- cooperite (platinous sulfide), -1.5% axial strain in the [100] direction: r²SCAN strain energy 2.180 meV/atom, uniaxial stress σ (positive in tension) -2.490 GPa
- hcp iridium (No. 194), biaxially strained by +3.6% in the (11-20) plane, cell otherwise fixed: GFN1-xTB (tight binding) strain energy 42.36 meV/atom, mean biaxial stress (tension positive) 10.06 GPa
- In3Al2PSb4 (R3m), +3% biaxial strain in the (0001) plane, other dimensions held: PET-OMat-S (machine-learned potential) strain energy 17.70 meV/atom, mean biaxial stress (tension positive) 2.748 GPa
- diamond (carbon), under uniaxial strain of -1.5% in the [110] direction, other dimensions fixed: r²SCAN strain energy 5.120 meV/atom, uniaxial stress σ (positive in tension) -18.95 GPa
- ordered Mg0.5Zn0.5Te (No. 115), under biaxial strain of +1.5% in the (100) plane: AM05 strain energy 3.319 meV/atom, mean biaxial stress (tension positive) 1.064 GPa
- cobalt arsenide sulfide (No. 31), +3.6% shear, axes [010] and [001]: CHGNet 0.3.0 (machine-learned potential) strain energy 2.058 meV/atom, shear stress component 1.123 GPa
- ordered In0.5Ga0.5S0.25Te0.75 (No. 156), under biaxial strain of -1.5% in the (0001) plane: rVV10 strain energy 3.172 meV/atom, mean biaxial stress (tension positive) -1.079 GPa
- hexagonal InGaO3 (No. 194), +1.5% shear, axes [0001] and [11-20]: r²SCAN strain energy 0.822 meV/atom, shear stress component 1.526 GPa
- ordered In0.5Ga0.5P (No. 156), under uniaxial strain of -2.25% in the [1-100] direction, other dimensions fixed: PET-OMAD-S (machine-learned potential) strain energy 4.312 meV/atom, uniaxial stress σ (positive in tension) -2.736 GPa
- RbK5P2 (P3m1), +1.5% biaxial strain in the (0001) plane, other dimensions held: LDA strain energy 1.950 meV/atom, mean biaxial stress (tension positive) 0.653 GPa
- WMo2Cr (No. 216), under biaxial strain of -1.5% in the (001) plane: HSE06 strain energy 11.57 meV/atom, mean biaxial stress (tension positive) -9.357 GPa
- silicon(IV) selenide (No. 122), under biaxial strain of +1.2% in the (001) plane: PBEsol strain energy 0.320 meV/atom, mean biaxial stress (tension positive) 0.219 GPa
- LaCoPoO6 (No. 149), under biaxial strain of +1.5% in the (0001) plane: r²SCAN strain energy 4.973 meV/atom, mean biaxial stress (tension positive) 3.874 GPa
- HfTe (No. 109), +6.75% shear, axes [110] and [001]: HSE06 strain energy 18.12 meV/atom, shear stress component 3.878 GPa
- Sn2PbSi5 (No. 111), -1.5% axial strain in the [001] direction: r²SCAN+SOC strain energy 1.468 meV/atom, uniaxial stress σ (positive in tension) -1.190 GPa
- GeBi4Te7 (P-3m1), -2.4% uniaxial strain along [11-20]: GFN1-xTB (tight binding) strain energy 1.931 meV/atom, uniaxial stress σ (positive in tension) -0.902 GPa
- Nb2FePtSn2 (No. 122), under biaxial strain of +3% in the (100) plane: PBEsol strain energy 28.44 meV/atom, mean biaxial stress (tension positive) 7.947 GPa
- Co2Fe3 (No. 12), under biaxial strain of +2.4% in the (001) plane: PET-OMat-S (machine-learned potential) strain energy 14.28 meV/atom, mean biaxial stress (tension positive) 8.074 GPa
- ordered In0.25Ga0.5Al0.25Sb (No. 111), under biaxial strain of +1% in the (001) plane: PBEsol strain energy 1.257 meV/atom, mean biaxial stress (tension positive) 0.610 GPa
- zinc tin diphosphide (No. 115), under biaxial strain of -0.8% in the (001) plane: PET-MAD-S 1.6 (machine-learned potential) strain energy 0.920 meV/atom, mean biaxial stress (tension positive) -0.819 GPa
- CaMgZn2Al (No. 119), under biaxial strain of +1.5% in the (001) plane: HSE06 (remark: doubtful) strain energy 1.357 meV/atom
- NaCuHgSnSe4 (No. 82), under biaxial strain of +2.4% in the (110) plane: optPBE-vdW strain energy 6.440 meV/atom, mean biaxial stress (tension positive) 1.528 GPa
- MgY2F8 (C2/m), +1.5% uniaxial strain along [010]: LDA strain energy 1.662 meV/atom, uniaxial stress σ (positive in tension) 2.876 GPa
- LiScNiSi (No. 216), biaxially strained by +2.4% in the (001) plane, cell otherwise fixed: rev-vdW-DF2 strain energy 11.40 meV/atom, mean biaxial stress (tension positive) 5.590 GPa
- ordered Sc0.5In0.5N (No. 166), under biaxial strain of -0.75% in the (0001) plane: PET-OMAD-S (machine-learned potential) strain energy 1.755 meV/atom, mean biaxial stress (tension positive) -3.222 GPa
- ordered InGa0.5Al0.5Sb0.5As2.5 (No. 8), under uniaxial strain of +4.5% in the [001] direction, other dimensions fixed: SevenNet-0 (machine-learned potential) strain energy 10.04 meV/atom, uniaxial stress σ (positive in tension) 2.459 GPa
- YMoO3 (No. 62), -1.2% axial strain in the [001] direction: PBEsol (remark: not the ground state; doubtful) strain energy 1.011 meV/atom, uniaxial stress σ (positive in tension) -2.296 GPa
- chalcopyrite cadmium tin diarsenide (No. 122), under uniaxial strain of +3% in the [110] direction, other dimensions fixed: PBEsol strain energy 6.954 meV/atom, uniaxial stress σ (positive in tension) 2.594 GPa
- InGa5Sb6 (No. 156), biaxially strained by -3% in the (10-10) plane, cell otherwise fixed: PBEsol strain energy 20.98 meV/atom, mean biaxial stress (tension positive) -4.058 GPa
- VP2 (C2/m), -1.6% uniaxial strain along [001]: PET-MAD-S 1.6 (machine-learned potential) strain energy 3.126 meV/atom, uniaxial stress σ (positive in tension) -4.597 GPa
- 4H-gallium monoselenide, -2% axial strain in the [1-100] direction: r²SCAN+D3(BJ) strain energy 3.009 meV/atom, uniaxial stress σ (positive in tension) -1.969 GPa
- zincblende indium mononitride, under biaxial strain of +2.4% in the (001) plane: r²SCAN strain energy 6.893 meV/atom, mean biaxial stress (tension positive) 2.955 GPa